DFT results

When NiBiF5 (#15) is calculated with r2SCAN+U and HSE06, the highest polar longitudinal optical phonon frequency is 582 cm^-1.

When Magnéli phase V6O11 is calculated with r2SCAN+U and HSE06, the highest polar longitudinal optical phonon frequency is 827 cm^-1.

We ran r2SCAN and r2SCAN+rVV10 on Cs2TeO3 (#150) and found that its highest polar longitudinal optical phonon frequency is 768 cm^-1.

When MoW2AlO8 (#13) is calculated with r2SCAN+U and HSE06, the highest polar longitudinal optical phonon frequency is 824 cm^-1.